When the reaction O-H* + W(NtBu)2(NMe2)2 → O-W(NtBu)2(NMe2)* + HNMe2 (first ligand exchange) on hydroxylated α-Al2O3(0001) with 15.3 bridging OH/nm² (1.37 nm² cell) is calculated with HSE06-D3(BJ)//r2SCAN+rVV10 (remark: r2SCAN+rVV10 missed its lab check on barriers; a lower path may exist), the activation barrier (from the adsorbed state) is 0.78 eV and the transition-state energy (relative to the separated reactants) is -0.37 eV.

When polar o-Hf0.5Zr0.5O2 with 18.8% of the cations replaced by Ti (stress-free, one quasi-random Hf13Zr13Ti6O64 cell, single domain, axis 1 the long one and 3 along the polarization as counted from fluorite) is calculated with r²SCAN (remark: not checked against measurements), the piezoelectric constant e33 is -2.50 C/m², the piezoelectric constant e31 is -4.68 C/m², the piezoelectric constant e32 is -2.87 C/m², the piezoelectric constant e15 is -0.90 C/m² and the piezoelectric constant e24 is 0.49 C/m².